First-principles data

a-In–Ga–Zn–O with cation ratio In:Ga:Zn = 2:1:1, O atom (neighbours Ga at 1.84 Å (which has 4 O), Ga at 1.92 Å (5 O), In at 2.09 Å (3 O); 3.46 Å from the defect) at an O vacancy holding one H (charge 0; as H on metal; the missing O was bonded to 2 In and 1 Ga; nearest metals In at 1.7 Å, Ga at 2.0 Å, In at 2.2 Å, Zn at 3.8 Å and In at 3.9 Å) by LAK on r2SCAN geometries (remark: not checked against measurements; a learned potential made the glass; it may ionize in a larger cell; this form is never the stable one in HSE06) => oxygen-17 isotropic hyperfine coupling (HFC) -38.6 MHz, principal ¹⁷O HFCC (smallest in magnitude) -29.5 MHz, principal value of A(¹⁷O) with the second-largest magnitude -29.8 MHz, principal ¹⁷O hyperfine coupling constant of largest magnitude -56.6 MHz
a-In–Ga–Zn–O with cation ratio In:Ga:Zn = 1:3:2, O atom (neighbours Ga at 1.83 Å (which has 4 O), Ga at 1.88 Å (3 O), Zn at 2.00 Å (4 O); 3.03 Å from the defect) at an O vacancy holding one H (charge 0; as H on metal; the missing O was bonded to 1 In and 2 Ga; nearest metals Ga at 1.7 Å, In at 2.2 Å, Ga at 2.8 Å, Ga at 2.8 Å and Ga at 3.3 Å) by LAK on r2SCAN geometries (remark: not checked against measurements; a learned potential made the glass; this form is never the stable one in HSE06) => oxygen-17 isotropic hyperfine coupling (HFC) -72.5 MHz, principal ¹⁷O HFCC (smallest in magnitude) -60.6 MHz, principal value of A(¹⁷O) with the second-largest magnitude -61.0 MHz, principal ¹⁷O hyperfine coupling constant of largest magnitude -95.9 MHz
a-In–Ga–Zn–O with cation ratio In:Ga:Zn = 2:1:3, O atom (neighbours Zn at 1.99 Å (which has 4 O), Zn at 2.01 Å (4 O), In at 2.13 Å (6 O), In at 2.24 Å (5 O); 3.48 Å from the defect) at an O vacancy with one H 2.1 Å away (charge 0; as H on metal; the missing O was bonded to 2 In, 1 Ga and 1 Zn; the metals nearest to the vacant site are In at 1.7 Å, In at 1.8 Å, Ga at 2.5 Å, Zn at 2.6 Å and Zn at 3.2 Å) by r²SCAN (remark: not checked against measurements; a learned potential made the glass; this form is never the stable one in HSE06) => oxygen-17 isotropic hyperfine coupling (HFC) -26.4 MHz, principal ¹⁷O HFCC (smallest in magnitude) -16.8 MHz, principal value of A(¹⁷O) with the second-largest magnitude -16.9 MHz, principal ¹⁷O hyperfine coupling constant of largest magnitude -45.4 MHz
a-In–Ga–Zn–O with cation ratio In:Ga:Zn = 1:3:6, O atom (neighbours Ga at 1.89 Å (which has 5 O), Zn at 1.95 Å (4 O), Zn at 2.12 Å (4 O), Ga at 2.17 Å (4 O); 2.84 Å from the defect) at an O vacancy with one H 2.4 Å away (charge 0; as H on metal; the missing O was bonded to 1 Ga and 2 Zn; the metals nearest to the vacant site are Zn at 1.6 Å, Ga at 1.8 Å, Ga at 2.7 Å, Zn at 2.9 Å and Zn at 3.4 Å) by r²SCAN (remark: not checked against measurements; a learned potential made the glass; this form is never the stable one in HSE06) => oxygen-17 isotropic hyperfine coupling (HFC) -60.0 MHz, principal ¹⁷O HFCC (smallest in magnitude) -46.8 MHz, principal value of A(¹⁷O) with the second-largest magnitude -47.4 MHz, principal ¹⁷O hyperfine coupling constant of largest magnitude -85.9 MHz